{"formula": "Cs3Ag2PbF9", "sg": "P-3m1", "xc": "DFT-r2SCAN", "V_zz(Ag) [×10²¹ V/m²]": -0.24, "asymmetry parameter η of the Ag EFG tensor": 0.00, "V_zz(Pb) [×10²¹ V/m²]": -0.95, "asymmetry parameter η of the Pb EFG tensor": 0.00}
{"formula": "triclinic C6H4Cl5NSTe2", "sg": "P-1", "xc": "r²SCAN+rVV10", "5s-projected electron count per Te site in the occupied bands": 1.8, "DOS-weighted average of E − E_VBM over occupied Te 5s states [eV]": -10.41, "5p-projected electron count per Te site in the occupied bands": 2.5, "DOS-weighted average of E − E_VBM over occupied Te 5p states [eV]": -3.75, "3p-projected electron count per S site in the occupied bands": 3.9, "DOS-weighted average of E − E_VBM over occupied S 3p states [eV]": -3.03}
{"formula": "orthorhombic MnBaO2", "sg": "Pnma", "xc": "DFT-r2SCAN", "Néel temperature [K]": 393, "T_MFA [K]": 1040, "Weiss temperature [K]": -980, "bandwidth of spin-wave excitations [meV]": 129, "spin-wave velocity along the fastest direction [km/s]": 39, "magnon velocity (minimum) [km/s]": 21}
{"formula": "tetragonal Ru2TiSc", "sg": "P4/mmm", "xc": "DFT-r2SCAN", "small-sphere absorption in water over the 400–700 nm range [μm²/μm³]": 9.0, "small-sphere absorption in water over the 700–1350 nm range [μm²/μm³]": 6.1}